Simulation summary

LiSrPdP$_{2}$ (space group I-4m2, No. 119); DFT (r2SCAN); unscreened plasma energy of free electrons 4.17 eV; least unscreened plasma energy over polarisations 4.09 eV; lowest plasmon 15.43 eV; sunlight absorbed by an opaque piece 59 %; daylight through a 10 nm film 42 %; width of hyperbolic range 0.02 eV
Y$_{3}$NS$_{2}$ (space group P-3m1, No. 164); DFT (r2SCAN); unscreened plasma energy of free electrons 5.00 eV; least unscreened plasma energy over polarisations 4.72 eV; lowest plasmon 2.35 eV; width of clear window above plasmon 0.34 eV; plasmonic quality −ε1/ε2 at 633 nm 2.2; sunlight absorbed by an opaque piece 34 %
PtGaSb (space group F-43m, No. 216); DFT (r2SCAN); unscreened plasma energy of free electrons 5.61 eV; lowest plasmon 14.93 eV; sunlight absorbed by an opaque piece 42 %; daylight through a 10 nm film 22 %; mean interband ε2 from 800 to 2500 nm 24
Pd3Zn3Al2 (space group P-62m); DFT (r2SCAN); unscreened plasma energy of free electrons 5.74 eV; least unscreened plasma energy over polarisations 5.62 eV; lowest plasmon 14.70 eV; plasmonic quality −ε1/ε2 at 633 nm 0.47; sunlight absorbed by an opaque piece 37 %; daylight through a 10 nm film 27 %